Simulation summary

At the G₀W₀@HSE06 level, orthorhombic La<sub>2</sub>O<sub>5</sub>Ti (start: HSE06, carriers: electrons) shows an assured density-of-states mass of the electrons by G0W0 of 2.72 mₑ, a complexity factor of the electrons by G0W0 of 1.4 and an assured complexity factor of the electrons by G0W0 of 1.4.